Computed values

compound, case, theory, remark, most stable charge state q with Fermi level at the valence-band maximum of β-Ga2O3 [e], favoured charge state q at EF = E_CBM of β-Ga2O3 [e]
oxygen vacancy close to the interface between amorphous Al2O3 and (-201) β-Ga2O3, "β-Ga2O3 side of interface 1, 6.0 Å deep, site bound to 4 Ga atoms", HSE06, one site in one model; shallow levels aren't counted, 2, 0.00
oxygen vacancy close to the interface between amorphous SiO2 and (010) β-Ga2O3, "β-Ga2O3 side of interface 1, 3.7 Å deep, site bound to 3 Ga atoms", HSE06, one site in one model; shallow levels aren't counted, 2, 0.00